We ran r2SCAN on a neutral Pd vacancy (12-fold site) in Pd5CdSe (space group P4/mmm) (28-atom cell, from the pure elements) (remark: doubtful: it includes the strain energy of another functional's geometry) and found that its ΔEf is 1.49 eV. When a (010)-oriented surface of ordered AlP0.25As0.75 (space group Cm) (9.9-Å-thick slab) is calculated with r2SCAN, the nearest-neighbor distance averaged over all atoms is 2.389 Å, the slab thickness between the outermost nuclei is 8.407 Å and the minimum interatomic distance is 2.293 Å. When the (001) surface of WTiO4 (space group P2/c) (9.8 Å film) is calculated with PBE, the nearest-neighbor distance averaged over all atoms is 1.906 Å, the slab thickness between the outermost nuclei is 9.498 Å and the minimum interatomic distance is 1.815 Å. When ordered In0.5Ga0.5AlO3 (space group Cm) is calculated with PBEsol, the electron effective mass m* is 0.29 m_0. When a (010)-oriented surface of ScCu3In2O6 (space group C2/m) (4.9-Å-thick slab) is calculated with PBE+U (remark: doubtful: it includes the strain energy of another functional's geometry), the surface formation energy is 1.04 J/m2. When a (100)-oriented surface of Hf3SiO8 (space group Cmmm) (9.9-Å-thick slab) is calculated with r2SCAN (remark: doubtful: it includes the strain energy of another functional's geometry), the surface formation energy is 1.43 J/m2. When a (11-20)-oriented surface of Al2CS (space group R3m) (8.5-Å-thick slab) is calculated with r2SCAN, the N(E) within ~0.2 eV of EF is 0.234 states/eV per atom. We ran PBEsol on Ge at the Ga position (site 2 of 3) in ordered Ga0.5Al0.5As (space group P3m1) (1 in every 9 substituted) and found that its calculated width of the largest electronic gap close to EF is 0.355 eV and its calculated energy of the lowest unoccupied state relative to the highest occupied state is 0.000 eV.